DFT results

compound  symmetry  case  method  remark  result
LaFAt2  No. 160  two-dimensional crystal, 4 layers  rVV10  doubtful: the result may have an error that comes from the set-up or the analysis  EA 3.82 eV
BaSr2Cu  R3m  Ca substituting for Sr (site 2 of 2), 1 in 14  MACE-MPA-0 (machine-learned potential)  -  ΔE_sub 0.03 eV
FeSi (iron monosilicide)  -  (110) slab, about 14 Å thick, with Mn for the outermost Fe  rev-vdW-DF2  -  net spin moment 0.18 μB/atom
Tl2LaAcSe4  No. 10  -  DFT (r2SCAN)  doubtful  CBM effective mass 1.04 m_e
Ir2Ti2Mg(101)  No. 127  10.9 Å film  DFT (r2SCAN)  -  electron work function 3.76 eV
Zn4Pt4La3  No. 12  substitutional nickel on the zinc site, 1 in 12  DFT (r2SCAN)  -  unit-cell parameter a 8.521 Å; length of lattice vector b 14.42 Å; lattice constant c 4.153 Å; average bond length at the dopant site (10 nearest neighbors) 2.859 Å; lattice volume change on a per-atom basis -0.787 %
Y6SbP2S3  No. 2  substitutional selenium on the sulfur site (site 2 of 2), 1 in 9  hybrid DFT (HSE06)  -  density of states within about 0.4 eV of the Fermi energy 0.269 states/eV per atom
SnGe4Si(010)  No. 8  4.1 Å film, hydrogen-capped  hybrid DFT (HSE06)  -  calculated electronic band gap 2.55 eV
CrNb4Si3(101)  No. 140  6.6 Å film  DFT (PBEsol)  doubtful  surface formation energy 2.62 J m-2
Ti5Ru6Al  Immm  (001) surface, 19.3 Å film  hybrid DFT (HSE06)  doubtful: it includes the strain energy of another functional's geometry  surface formation energy 3.14 J m-2
U2Pt2In  P4/mbm  (100) surface, 11.5 Å film  PBEsol+SOC  not the ground state  net spin moment 0.74 μB/atom
Hf2NbC3  P-3m1  Ti substituting for Hf, 1 in 8  TM  -  ΔE_sub 0.47 eV
Al7P3As4  No. 1  neutral interstitial hydrogen, 28-atom cell  revTPSS  -  calculated largest energy gap near the Fermi level 1.203 eV; calculated HOMO-LUMO energy gap ΔE_HL 0.000 eV
Co3Si  P63/mmc  Cr substituting for Co, 1 in 18  HSEsol  -  spin polarization around the Fermi energy -11.09 %; total magnetic moment per cell 29.92 μ_B; maximum atom-resolved spin moment 2.805 μ_B
ordered Mg0.5Cd0.25Zn0.25O  No. 123  neutral magnesium vacancy (site 2 of 2), 32-atom cell  DFT (PBEsol)  doubtful  total magnetic moment per cell 0.231 μ_B; maximum atom-resolved spin moment 0.034 μ_B
ordered In0.375Ga0.5Al0.125N  No. 160  substitutional germanium on the indium site (site 2 of 3), 1 in 9  DFT (r2SCAN)  -  ΔE_sub -0.17 eV